DFT results

## bare Ru(10-10), ordered monolayer of the phosphonic acid C8H19O3P (R-PO(OH)2 → RPO3H* + ½ H2, R = octyl), 4.36 molecules per nm², 1 per cell
rev-vdW-DF2 results
remark: not checked against measurements
ΔE_rxn per molecule (vs uncoated surface + gas, negative if favourable): -2.97 eV
areal reaction energy ΔE/A (uncoated surface and gas as reference, ΔE < 0 favorable): -13.0 eV/nm²
WF of the uncoated surface: 5.04 eV

## α-quartz SiO₂, S dopant on an O site next to an O interstitial, most stable geometry for each charge state
DFT-HSE06 results
remark: the supercell may bias an open shell's anisotropy; not checked against measurements
thermodynamic transition level ε(+1/0) relative to the valence band maximum at a hydrostatic volumetric strain of -1.5%: 2.372 eV
thermodynamic transition level ε(+1/0) relative to the valence band maximum at a hydrostatic volumetric strain of +1.5%: 2.336 eV
defect level E(+1/0) − Ev, (001) biaxial strain of -2%: 2.343 eV
defect level E(+1/0) − Ev, (001) biaxial strain of +2%: 2.344 eV
defect level E(+1/0) − Ev in the most stable orientation, uniaxially stressed along [100] to -1% strain: 2.381 eV
defect level E(+1/0) − Ev in the most stable orientation, uniaxially stressed along [100] to +1% strain: 2.385 eV